Calculated properties

[DD-r²SCANH] CaMg₂N₆Na₂Si₂Sr (#5): calculated smallest direct gap = 4.639 eV
[LDA+U] CaMnO₃ (#63) (remark: doubtful): hole effective mass (harmonic mean over directions) = 3.959 mₑ
[HSE06] Cl₂HgO₂PbSr (#8): θ_D^el = 180.1 K
[r2SCAN] Mn2SiGe (P21), +1.6% biaxial strain in the (001) plane, other dimensions held (remark: doubtful): elastic strain energy = 6.666 meV per atom, average in-plane normal stress (+ tensile, − compressive) = 4.949 GPa
[WC] Al₁₂NbTi₃ (#229) (remark: doubtful: it includes the strain energy of another functional's geometry): ΔH_f = -0.35 eV per atom
[MS-PBEl] NiPdSi (#129): ΔH_f = -0.66 eV per atom
[PBEsol] GeSiTi₂V₂ (#107): mean atomic volume = 14.4 Å3/atom
[r2SCAN] Pt₂Si₄Zr₃ (#12): density of states N(E) averaged over approximately E_F ± 0.2 eV = 0.275 states/eV per atom
[r²SCAN+SOC] Mo₅Ta₂ (#139): mean atomic volume = 16.2 Å3/atom
[PBEsol] PbNi2F6 (P-31m): magnetic moment = 0.44 μB/atom
[WC] Au₂Sb₂Sn (#166): calculated bandgap energy = 0.00 eV
[r2SCAN] O₉Pb₃TaTi₂ (#164), at the lattice parameters of Ba₃TaTi₂O₉: density of states N(E) averaged over approximately E_F ± 0.4 eV = 0.264 states/eV per atom
[r²SCAN+D3(BJ)] C5H8NO3PS (P21/c), at 3 GPa: cell parameter a = 7.358 Å, unit-cell edge length b = 10.41 Å, lattice parameter c = 8.832 Å, ρ_calc = 1.899 g cm⁻³, ⟨d_NN⟩ = 1.156 Å, minimum first-shell coordination distance d_min of O = 1.010 Å
[r2SCAN] Ag₄Ge₂S₄SeTe (#8), (001) plane strained biaxially by -2%: hole effective mass (harmonic mean over directions) = 0.771 mₑ, elastic strain energy = 4.540 meV per atom, average in-plane normal stress (+ tensile, − compressive) = -1.443 GPa
[PBEsol] Dy₂MgS₃ (#164): ΔH_f = -1.98 eV per atom
[SOGGA11] Ag₃BGa₂O₁₂Zn₆ (#23), (010) plane strained biaxially by +0.75%: elastic strain energy = 0.283 meV per atom, average in-plane normal stress (+ tensile, − compressive) = 0.634 GPa